Computed values

[r2SCAN meta-GGA] amorphous Ga-Zn mixed oxide with a molar Ga-to-Zn ratio of 1:5, O atom (bonded to 4 Zn; 3.37 Å from the defect) at an O vacancy holding one H (charge +1; as H on metal; the missing O was bonded to 1 Ga and 2 Zn; nearest metals Zn at 1.7 Å, Zn at 1.9 Å, Ga at 2.4 Å, Zn at 2.8 Å and Zn at 2.8 Å) (remark: such values missed their lab check; a learned potential made the glass): C_Q(¹⁷O) = 2.15 MHz, electric-field-gradient (EFG) asymmetry η = 0.79
[r2SCAN meta-GGA] amorphous In-Ga mixed oxide with a molar In-to-Ga ratio of 1:2, O atom (bonded to 1 In and 2 Ga; 3.83 Å from the defect) at an O vacancy (charge 0; the missing O was bonded to 3 Ga; nearest metals Ga at 1.4 Å, Ga at 1.6 Å, Ga at 2.3 Å, In at 3.2 Å and In at 3.7 Å) (remark: such values missed their lab check; a learned potential made the glass; includes a lasting rearrangement of the glass): C_Q(¹⁷O) = 5.25 MHz, electric-field-gradient (EFG) asymmetry η = 0.21
[HSE06 on r2SCAN geometries] amorphous In-Ga-Zn oxide (In:Ga:Zn = 3:1:1), O atom (bonded to 3 In; 2.27 Å from the defect) at an O vacancy (charge +2; the missing O was bonded to 3 In and 1 Zn; nearest metals Zn at 2.1 Å, In at 2.3 Å, In at 2.4 Å, In at 2.6 Å and Ga at 3.8 Å) (remark: such values missed their lab check; a learned potential made the glass): C_Q(¹⁷O) = 6.05 MHz
[r2SCAN meta-GGA] amorphous In-Ga-Zn oxide (In:Ga:Zn = 5:1:6), O atom (bonded to 1 Ga and 2 Zn; 3.64 Å from the defect) at an O vacancy holding two H (charge 0; as one H on metal and a hydroxyl; the missing O was bonded to 2 In and 1 Ga; nearest metals Ga at 1.9 Å, In at 2.3 Å, In at 2.5 Å, Zn at 3.2 Å and Zn at 3.8 Å) (remark: such values missed their lab check; a learned potential made the glass; it may ionize in a larger cell): C_Q(¹⁷O) = 2.67 MHz, electric-field-gradient (EFG) asymmetry η = 0.70
[LAK on r2SCAN geometries] amorphous Ga-Zn oxide (Ga:Zn = 2:1), O atom (bonded to 3 Ga; 1.66 Å from the defect) at an O vacancy with one H 3.4 Å away (charge +1; as H on metal; the missing O was bonded to 2 Ga and 1 Zn; the metals nearest to the vacant site are Ga at 1.7 Å, Ga at 2.0 Å, Zn at 2.1 Å, Ga at 3.3 Å and Zn at 3.4 Å) (remark: such values missed their lab check; a learned potential made the glass): C_Q(¹⁷O) = 6.91 MHz
[LAK on r2SCAN geometries] amorphous Ga-Zn oxide (Ga:Zn = 1:2), O atom (bonded to 4 Zn; 3.21 Å from the defect) at an O vacancy (charge +2; the missing O was bonded to 1 Ga and 2 Zn; nearest metals Zn at 2.4 Å, Ga at 2.4 Å, Zn at 3.0 Å, Zn at 3.2 Å and Zn at 3.5 Å) (remark: such values missed their lab check; a learned potential made the glass): C_Q(¹⁷O) = 2.56 MHz
[r2SCAN meta-GGA] a-InGaZnO (In:Ga:Zn = 5:1:3), O atom (bonded to 2 In and 2 Zn; 3.23 Å from the defect) at interstitial H (charge -1; as H on metal; nearest metals In at 1.8 Å, In at 1.9 Å, Zn at 2.7 Å, Zn at 3.4 Å and In at 3.4 Å) (remark: such values missed their lab check; a learned potential made the glass; usually not the lowest form at this charge; includes a lasting rearrangement of the glass; the sign means little, as η is near 1): C_Q(¹⁷O) = -2.28 MHz, electric-field-gradient (EFG) asymmetry η = 0.98
[r2SCAN meta-GGA] amorphous In-Zn mixed oxide with a molar In-to-Zn ratio of 2:1, O atom (bonded to 3 In and 1 Zn; 3.06 Å from the defect) at interstitial H (charge -1; as H on metal; nearest metals In at 1.9 Å, In at 2.0 Å, In at 2.2 Å, In at 3.0 Å and Zn at 3.3 Å) (remark: such values missed their lab check; a learned potential made the glass; usually not the lowest form at this charge; includes a lasting rearrangement of the glass; the sign means little, as η is near 1): C_Q(¹⁷O) = -3.06 MHz, electric-field-gradient (EFG) asymmetry η = 0.92
[r2SCAN with semicore states] amorphous In-Ga mixed oxide with a molar In-to-Ga ratio of 1:1, O atom (bonded to 3 In at 2.15 to 2.29 Å), quenched structure 8, no defects (remark: such values missed their lab check; a learned potential made the glass): C_Q(¹⁷O) = 3.57 MHz
[r2SCAN with semicore states] a-InGaZnO (In:Ga:Zn = 1:4:1), O atom (bonded to 2 In and 1 Ga at 1.83 to 2.11 Å), quenched structure 6, no defects (remark: such values missed their lab check; a learned potential made the glass): C_Q(¹⁷O) = 4.69 MHz
[LAK on r2SCAN geometries] amorphous In-Ga mixed oxide with a molar In-to-Ga ratio of 1:5, O atom (neighbours Ga at 1.90 Å (which has 4 O), Ga at 1.93 Å (4 O), Ga at 1.97 Å (4 O); 1.5 Å from the defect) at an O vacancy (charge +2; the missing O was bonded to 3 Ga; nearest metals Ga at 1.4 Å, Ga at 2.2 Å, Ga at 2.4 Å, Ga at 3.4 Å and Ga at 3.5 Å) (remark: such values missed their lab check; a learned potential made the glass; the structure isn't a minimum in HSE06; includes a lasting rearrangement of the glass): C_Q(¹⁷O) = 4.51 MHz, electric-field-gradient (EFG) asymmetry η = 0.38
[LAK on r2SCAN geometries] amorphous In-Zn oxide (In:Zn = 1:2), O atom (bonded to 2 In and 1 Zn at 1.92 to 2.08 Å), defect-free, quenched sample 5 (remark: such values missed their lab check; a learned potential made the glass; the sign means little, as η is near 1): C_Q(¹⁷O) = 4.13 MHz